Calculated properties

1. amorphous InGaZnO$_{4}$ with a low mass density of 5.53 g cm⁻³, O atom (bonded to 1 In, 1 Ga and 1 Zn; 2.78 Å from the defect) at an O vacancy holding one H (charge -1; as H on metal; the missing O was bonded to 1 In, 2 Ga and 1 Zn; nearest metals Ga at 1.8 Å, In at 2.5 Å, Ga at 2.5 Å, Zn at 2.7 Å and Zn at 2.9 Å): HSE06 on r2SCAN geometries (remark: such values missed their lab check; a learned potential made the glass; it may ionize in a larger cell; metals trap two of the electrons, and in HSE06 such forms are almost never as stable as charge +1; includes a lasting rearrangement of the glass) nuclear quadrupole coupling constant C_Q of ¹⁷O 5.21 MHz